r2SCAN run on NaAgPdF₆ in P3̄1c, #163 finished: F-site Vzz = 21.1 ×10²¹ V/m², quadrupole asymmetry parameter for fluorine = 0.18
r2SCAN+rVV10 run on AuO in C2/m, #12 finished: average volume of gold atoms by Bader partitioning = 19.1 Å3, average volume of oxygen atoms by Bader partitioning = 10.7 Å3
HSE06 run on MnTaS₄ in Pmn2₁, #31 finished: calculated band gap Eg = 0.0 eV
r2SCAN run on Rb₂NaAsF₆ in Fm3̄m, #225 finished: E_f = -2.7 eV atom⁻¹
HSE06 run on LaPrNd₂O₄Se₃ in Amm2, #38 (remark: 4f levels left out) finished: calculated band gap Eg = 2.2 eV
r2SCAN run on HfFe₆Ge₆ in P6/mmm, #191 finished: electronic density of states N(EF) with SO coupling = 0.23 per eV per atom
r2SCAN run on HfTa₄Mo₅ in P4/mmm, #123 finished: electronic density of states N(EF) with SO coupling = 0.89 per eV per atom
r2SCAN run on LaY₂ScP₄ in P2/m, #10 finished: C11 = 162 GPa, C12 = 44.0 GPa, C13 = 55.3 GPa, C22 = 160 GPa, C23 = 56.2 GPa, C33 = 149 GPa
r2SCAN+U+rVV10 run on Ni₂(SeO₃)(SeO₄) in Cm, #8 finished: calculated band gap Eg = 3.8 eV
r2SCAN+rVV10 run on Y₃AgS in Pnma, #62 finished: Ag-site Vzz = -7.90 ×10²¹ V/m², quadrupole asymmetry parameter for silver = 0.74, S-site Vzz = -0.68 ×10²¹ V/m², quadrupole asymmetry parameter for sulfur = 0.70, absolute value of eQV_zz/h at the sulfur nucleus = 1.15 MHz, highest zero-field quadrupole resonance frequency of the S nuclei = 0.617 MHz
r2SCAN run on Y6AgS5 in C2/m finished: C46 = 22.9 GPa
r2SCAN run on Mg₂PdAl₃ in R3̄m, #166 finished: C11 = 148 GPa, C12 = 59.0 GPa, C13 = 49.6 GPa, C33 = 202 GPa, C44 = 52.5 GPa, C14 = 14.8 GPa